Simulation summary

Calculations on potassium auride (KAu) (Pm-3m) with r2SCAN yield a volume-normalized absorption cross section of a small nanosphere in water (400–700 nm) of 5.9 μm²/μm³ and a volume-normalized absorption cross section of a small nanosphere in water (700–1350 nm) of 0.02 μm²/μm³. Calculations on Mg4Pd3Ag (R-3m) with r2SCAN yield a volume-normalized absorption cross section of a small nanosphere in water (400–700 nm) of 32 μm²/μm³ and a volume-normalized absorption cross section of a small nanosphere in water (700–1350 nm) of 1.0 μm²/μm³. With r2SCAN, we obtain for Ca8NiAu2 (C2/m) a volume-normalized absorption cross section of a small nanosphere in water (400–700 nm) of 51 μm²/μm³ and a volume-normalized absorption cross section of a small nanosphere in water (700–1350 nm) of 6.5 μm²/μm³. With r2SCAN, we obtain for TmZnAl (P63/mmc) a volume-normalized absorption cross section of a small nanosphere in water (400–700 nm) of 19 μm²/μm³ and a volume-normalized absorption cross section of a small nanosphere in water (700–1350 nm) of 6.2 μm²/μm³. With r2SCAN, we obtain for Ca2Ag3Sn2 (C2/m) a volume-normalized absorption cross section of a small nanosphere in water (400–700 nm) of 19 μm²/μm³ and a volume-normalized absorption cross section of a small nanosphere in water (700–1350 nm) of 5.2 μm²/μm³. Calculations on SrTiRhP2 (I-4m2) with r2SCAN yield a volume-normalized absorption cross section of a small nanosphere in water (400–700 nm) of 15 μm²/μm³ and a volume-normalized absorption cross section of a small nanosphere in water (700–1350 nm) of 7.8 μm²/μm³. Calculations on FeZnSb2 (P-3m1) with r2SCAN yield a volume-normalized absorption cross section of a small nanosphere in water (400–700 nm) of 12 μm²/μm³ and a volume-normalized absorption cross section of a small nanosphere in water (700–1350 nm) of 4.1 μm²/μm³. With r2SCAN, we obtain for Ca2Ag3Au2 (C2/m) a volume-normalized absorption cross section of a small nanosphere in water (400–700 nm) of 34 μm²/μm³ and a volume-normalized absorption cross section of a small nanosphere in water (700–1350 nm) of 5.3 μm²/μm³. Calculations on Ta2NbPt (P42/mmc) with r2SCAN yield a volume-normalized absorption cross section of a small nanosphere in water (400–700 nm) of 9.5 μm²/μm³ and a volume-normalized absorption cross section of a small nanosphere in water (700–1350 nm) of 3.3 μm²/μm³. Calculations on MgZr6Zn2 (C2/m) with r2SCAN yield a volume-normalized absorption cross section of a small nanosphere in water (400–700 nm) of 13 μm²/μm³ and a volume-normalized absorption cross section of a small nanosphere in water (700–1350 nm) of 4.7 μm²/μm³. With r2SCAN, we obtain for Sr2RuGaN (P4/mmm) a volume-normalized absorption cross section of a small nanosphere in water (400–700 nm) of 38 μm²/μm³ and a volume-normalized absorption cross section of a small nanosphere in water (700–1350 nm) of 5.8 μm²/μm³. With r2SCAN, we obtain for ScMgZr2N (P4/mmm) a volume-normalized absorption cross section of a small nanosphere in water (400–700 nm) of 16 μm²/μm³ and a volume-normalized absorption cross section of a small nanosphere in water (700–1350 nm) of 5.6 μm²/μm³.